Computed values

We ran ωB97M-V/C-PCM//B3LYP-D4 on the cleavage of the Sn–O bond by H₃PO₄ in water for the Sn(OH)₃-OSn(OH)₃ cluster model of SnO₂ (pathway with the entering group first bound to the metal, at 1 M etchant with 4 more explicit waters) (remark: this method missed its lab check; rough, as its top isn't a saddle; the metal has fewer neighbors than in many solids, so may react far more easily than its film; the metal may hold too few waters; ωB97M-V's barriers on metals are below measured ones; forms with a further bridge, which can be much lower, were left out) and found that its Gibbs energy barrier at 25 °C (largest rise from the reactants or any minimum reached first) is 55.2 kJ/mol and its log10 of the Eyring rate per bond in s⁻¹ (25 °C, 1 mol/L of etchant) is 3.1.

We ran LC-ωPBE-D3(BJ)/SMD//B3LYP-D4 on wet-chemical scission of the titanium silicate model compound TiF₃–OSi(OH)₃ at its Ti–O bond by aqueous H₂O₂ along a pathway that conserves the O–O bond (+3 explicit H₂O, c(etchant) = 1 mol/L, metal first coordinates the entering group, alternative to the most favorable path found) (remark: this method missed its lab check; the metal has fewer neighbors than in many solids, so may react far more easily than its film; the metal may hold too few waters; ωB97M-V's barriers on metals are below measured ones; forms with a further bridge, which can be much lower, were left out) and found that its Gibbs energy barrier at 25 °C (largest rise from the reactants or any minimum reached first) is 29.7 kJ/mol.

We ran r2SCAN-D4/SMD//B3LYP-D4 on the aqueous cleavage of the Si-O bond of Si(CH₂Cl)(CH₃)₂-OSiH₃ (a cluster model of a silylated oxide or low-k film) by water (helped by H₃PO₄) (1 M etchant, +3 explicit H2O, direct reaction, no adduct formed) (remark: this method missed its lab check) and found that its Gibbs energy barrier at 25 °C (largest rise from the reactants or any minimum reached first) is 102.7 kJ/mol and its log10 of the Eyring rate per bond in s⁻¹ (25 °C, 1 mol/L of etchant) is -5.2.

We ran ωB97M-V/SMD//B3LYP-D4 on H₃O⁺-mediated Si–O bond hydrolysis in Si(OH)F₂–OSiH₃ (SiO₂ cluster model) in aqueous solution (4 additional explicit H₂O, etchant at 1 mol L⁻¹, associative reaction path) (remark: this method missed its lab check; probably too high, as the hydronium must stay beside the bond) and found that its Gibbs energy barrier at 25 °C (largest rise from the reactants or any minimum reached first) is 61.5 kJ/mol, its log10 of the Eyring rate per bond in s⁻¹ (25 °C, 1 mol/L of etchant) is 2.0 and its log10 of the second-order Eyring rate constant per bond in L mol⁻¹ s⁻¹ (25 °C, dilute limit) is 2.0.

We ran ωB97M-V/C-PCM//B3LYP-D4 on the wet chemical oxidation of the Si-Si bond in silicon (cluster model SiH(SiH₃)F-SiH₃) by aqueous ClO⁻ (1 M etchant, +3 explicit H2O, multi-step oxidation) (remark: this method missed its lab check; only the oxidant's O transfer was searched, and its Cl transfer may be much faster) and found that its Gibbs energy barrier at 25 °C (largest rise from the reactants or any minimum reached first) is 37.7 kJ/mol and its log10 of the Eyring rate per bond in s⁻¹ (25 °C, 1 mol/L of etchant) is 6.2.

When the reaction of H₃PO₄(aq) with the low-k SiOCH model cluster Si(CH₃)(OH)₂-OSiH₃ that cleaves the Si–O bond (2 additional explicit H₂O, etchant at 1 mol L⁻¹, associative reaction path) is calculated with LC-ωPBE-D3(BJ)/SMD//B3LYP-D4 (remark: this method missed its lab check), the Gibbs energy barrier at 25 °C (largest rise from the reactants or any minimum reached first) is 74.2 kJ/mol and the log10 of the Eyring rate per bond in s⁻¹ (25 °C, 1 mol/L of etchant) is -0.2.

When the aqueous reaction SiF₃-N(SiH₃)₂ + OH⁻ (Si–N scission, SiN_x cluster model) (6 additional explicit H₂O, etchant at 1 mol L⁻¹, associative reaction path) is calculated with ωB97M-V/SMD//B3LYP-D4 (remark: this method missed its lab check; ωB97M-V's Si-N barriers are far below those from measured etch rates), the Gibbs energy barrier at 25 °C (largest rise from the reactants or any minimum reached first) is 80.7 kJ/mol and the log10 of the Eyring rate per bond in s⁻¹ (25 °C, 1 mol/L of etchant) is -1.3.

We ran PBE0-D3(BJ)/SMD//B3LYP-D4 on the aqueous cleavage of the Si-H bond of SiF3-H by acid hydrolysis with H3O⁺ (3 further explicit waters, etchant at 1 mol/L, an alternative to the lowest path found, associative path) (remark: this method missed its lab check; probably too high, as the hydronium must stay beside the bond) and found that its Gibbs energy barrier at 25 °C (largest rise from the reactants or any minimum reached first) is 98.4 kJ/mol.

When the oxidation of the Ge–S bond in the GeS₂ cluster model GeH₂(OH)-SGeH₃ by H₂O₂ in aqueous solution (3 extra explicit H2O, [etchant] = 1 M, multistep oxidation, not the lowest path found) is calculated with r2SCAN-D4/SMD//B3LYP-D4 (remark: this method missed its lab check), the Gibbs energy barrier at 25 °C (largest rise from the reactants or any minimum reached first) is 89.5 kJ/mol.

When H₃O⁺-mediated Si–Ge bond hydrolysis in Si(GeH₃)₂(OH)–GeH₃ (SiGe cluster model) in aqueous solution (3 additional explicit waters, etchant concentration 1 mol/L, associative mechanism, alternative to the lowest-energy path located) is calculated with r2SCAN-D4/SMD//B3LYP-D4 (remark: this method missed its lab check; probably too high, as the hydronium must stay beside the bond; ωB97M-V's barriers for Ge and SiGe are far above those from measured etch rates), the Gibbs energy barrier at 25 °C (largest rise from the reactants or any minimum reached first) is 146.4 kJ/mol.

We ran PBE0-D3(BJ)/SMD//B3LYP-D4 on the aqueous cleavage of the Si-C bond of SiF3-CH2SiH3 (a cluster model of SiC or SiCO) by water (helped by ethylenediamine) (3 additional explicit H₂O, etchant at 1 mol L⁻¹, associative reaction path) (remark: this method missed its lab check) and found that its Gibbs energy barrier at 25 °C (largest rise from the reactants or any minimum reached first) is 133.4 kJ/mol and its log10 of the Eyring rate per bond in s⁻¹ (25 °C, 1 mol/L of etchant) is -10.6.

When the aqueous cleavage of the Si-O bond of Si(OH)F2-OSi(OH)3 (a cluster model of SiO2) by HF with HCl (3 further explicit waters, etchant at 1 mol/L, its parts already together, associative path) is calculated with ωB97M-V/SMD//B3LYP-D4 (remark: this method missed its lab check), the Gibbs energy barrier at 25 °C (largest rise from the reactants or any minimum reached first) is 36.4 kJ/mol and the log10 of the Eyring rate per bond in s⁻¹ (25 °C, 1 mol/L of preassociated etchant) is 6.4.

We ran DLPNO-CCSD(T)/CBS//B3LYP-D4 plus ωB97M-V/SMD solvation on the aqueous cleavage of the In-P bond of In(OH)2(H2O)-PH2 (a cluster model of InP) by acid hydrolysis with H3O⁺ (no further explicit waters, etchant at 1 mol/L, hydrolysis) (remark: this method missed its lab check; the metal has fewer neighbors than in many solids, so may react far more easily than its film; the metal may hold too few waters; with so few waters the barrier may be far off; ωB97M-V's barriers on metals are below measured ones) and found that its Gibbs energy barrier at 25 °C (largest rise from the reactants or any minimum reached first) is 117.5 kJ/mol and its log10 of the Eyring rate per bond in s⁻¹ (25 °C, 1 mol/L of etchant) is -7.8.

We ran PBE0-D3(BJ)/SMD//B3LYP-D4 on the aqueous cleavage of the Si-N bond of Si(OPO(OH)2)(OH)2-NHSiH3 (a cluster model of nitride in phosphoric acid) by HF2⁻ with NH4⁺ (associative mechanism, 3 additional explicit waters, preformed etchant complex at 1 mol/L) (remark: this method missed its lab check; ωB97M-V's Si-N barriers are far below those from measured etch rates) and found that its Gibbs energy barrier at 25 °C (largest rise from the reactants or any minimum reached first) is 21.9 kJ/mol and its log10 of the Eyring rate per bond in s⁻¹ (25 °C, 1 mol/L of preassociated etchant) is 9.0.

We ran ωB97M-V/C-PCM//B3LYP-D4 on the Si-H cleavage reaction between the OH⁻ anion and SiGe in aqueous media (cluster model: SiH(GeH₃)F-H) (3 additional explicit H₂O, etchant at 1 mol L⁻¹, associative reaction path) (remark: this method missed its lab check; rough, as its top isn't a saddle) and found that its Gibbs energy barrier at 25 °C (largest rise from the reactants or any minimum reached first) is 50.3 kJ/mol and its log10 of the Eyring rate per bond in s⁻¹ (25 °C, 1 mol/L of etchant) is 4.0.

When the aqueous cleavage of the Si-O bond of Si(OH)3-OZr(OH)3 (a cluster model of a silicate of Zr) by water (helped by H3PO4) (3 further explicit waters, etchant at 1 mol/L, associative path) is calculated with ωB97M-V/C-PCM//B3LYP-D4 (remark: this method missed its lab check; the metal has fewer neighbors than in many solids, so may react far more easily than its film; the metal may hold too few waters; forms with a further bridge, which can be much lower, were left out), the Gibbs energy barrier at 25 °C (largest rise from the reactants or any minimum reached first) is 85.5 kJ/mol and the log10 of the Eyring rate per bond in s⁻¹ (25 °C, 1 mol/L of etchant) is -2.2.